{"formula": "CaLa4Y", "sg": "P4/mmm", "case": "(101) surface, 10.7 Å film", "xc": "PBEsol", "density of states within about 0.2 eV of the Fermi energy [states/eV per atom]": 1.598}
{"formula": "Au", "sg": "Im-3m", "case": "Co substituting for Au, 1.85% Co", "xc": "r²SCAN", "length of lattice vector a [Å]": 3.272, "doped-site bond distance d_avg, averaged over the 8 nearest neighbours [Å]": 2.738, "relative change in mean atomic volume [%]": -0.641}
{"formula": "LuAgSn", "sg": "P31m", "case": "Sb substituting for Sn (next to 3 Ag and 6 Lu), 1 in 9", "xc": "PET-MAD-S 1.6 (machine-learned potential)", "ΔE_sub [eV]": -0.41}
{"formula": "Ru", "sg": "Fm-3m", "xc": "r2SCAN+SOC", "density of states within about 0.2 eV of the Fermi energy [states/eV per atom]": 1.028, "mean Fermi speed [10⁵ m/s]": 6.970}
{"formula": "Ca2AgAuAs2", "sg": "P-6m2", "case": "(11-20) slab, 6.6 Å film", "xc": "r²SCAN", "average nearest-neighbor distance [Å]": 2.677, "distance between the top and bottom atomic planes of the slab [Å]": 4.973, "closest atom–atom distance [Å]": 2.497}
{"formula": "Ti2PtCuAl2", "sg": "P-6m2", "case": "(11-20) slab, 6.5 Å film", "xc": "MS-B86bl", "density of states within about 0.2 eV of the Fermi energy [states/eV per atom]": 0.986}
{"formula": "Ga3NPSb", "sg": "P3m1", "xc": "r²SCAN", "length of lattice vector a [Å]": 3.785, "unit-cell parameter c [Å]": 9.555, "crystal density [g/cm³]": 5.265, "average nearest-neighbor distance [Å]": 2.214, "closest atom–atom distance [Å]": 1.948}
{"formula": "AuCuIn4", "sg": "P4/mmm", "case": "(101) slab, 3.7 Å film", "xc": "HSE06", "remark": "doubtful", "workfunction [eV]": 3.95}
{"formula": "IrNi4", "sg": "I4/m", "xc": "HSE06", "calculated band gap E_g [eV]": 0.00}
{"formula": "Hf2TiNbN4", "sg": "I-4m2", "case": "(100) slab, 11.0 Å film", "xc": "MACE-MPA-0 (machine-learned potential)", "surface energy per unit area [J/m²]": 1.27}
{"formula": "Hg2SSe", "sg": "I-42d", "case": "(110) surface, 8.5 Å film", "xc": "HSE06", "calculated smallest valence-to-conduction band gap at the same k-point [eV]": 1.391}
{"formula": "Sn2MnTe4", "sg": "C2/m", "case": "(110) slab, 11.7 Å film", "xc": "HSE06", "calculated band gap E_g [eV]": 0.00}
{"formula": "Ag3Br2Cl3", "sg": "Cm", "xc": "r²SCAN", "average volume per atom [Å³ per atom]": 25.6}
{"formula": "L12 AuCu3", "sg": "Pm-3m", "case": "In substituting for Cu, 16.7% In", "xc": "r²SCAN", "density of states within about 0.4 eV of the Fermi energy [states/eV per atom]": 0.277}
{"formula": "Zr4VCN4", "sg": "Cm", "xc": "PBEsol+DMFT", "largest screened d-shell local moment in the paramagnetic phase [Bohr magnetons]": 0.393, "largest instantaneous d-shell moment m_inst [Bohr magnetons]": 1.841}
{"formula": "BaIrPdIn2", "sg": "P4/nmm", "case": "(100) surface, 7.0 Å film", "xc": "r2SCAN+SOC", "workfunction [eV]": 3.62}
{"formula": "Na2ZrTeO6", "sg": "R-3", "case": "(11-20) slab, 5.5 Å film", "xc": "PBEsol", "EA [eV]": 3.63}
{"formula": "BaOsF6", "sg": "R-3m", "xc": "r²SCAN", "remark": "doubtful", "conduction-band effective mass [m_0]": 7.13}
{"formula": "TiNbNi2Zn2", "case": "(10-10) surface slab, about 15 Å thick, with Co for the outermost Ni", "xc": "r²SCAN", "remark": "doubtful", "workfunction [eV]": 4.69}
{"formula": "In3GaAl3P7", "sg": "Cm", "case": "neutral vacancy on the In sublattice (site 1 of 3), 42-atom cell", "xc": "HSE06", "remark": "doubtful: a hybrid seldom loses a moment, so this one has probably kept a false state from its start", "calculated maximum gap around the Fermi energy [eV]": 0.746, "calculated ε(lowest unoccupied) − ε(highest occupied) [eV]": 0.000, "net spin magnetic moment per cell [Bohr magnetons]": 0.000, "largest on-site spin moment [Bohr magnetons]": 0.462}
{"formula": "LaNi8P2", "sg": "C2/m", "xc": "rMS-RPBEl", "density of states within about 0.4 eV of the Fermi energy [states/eV per atom]": 0.760}
{"formula": "L12 VPd3", "xc": "PBEsol", "remark": "not the ground state", "C44 [GPa]": 127.5, "largest on-site spin moment [Bohr magnetons]": 1.314, "Poisson's ratio ν_H in the Hill approximation": 0.300}
{"formula": "K2Ag2GeSe4", "sg": "Fddd", "case": "(001) slab, 10.7 Å film", "xc": "HSE06", "EA [eV]": 2.84}
{"formula": "CsMnTe2", "sg": "P-1", "case": "Cd substituting for Mn, 1 in 8", "xc": "PET-OMat-S (machine-learned potential)", "ΔE_sub [eV]": 0.03}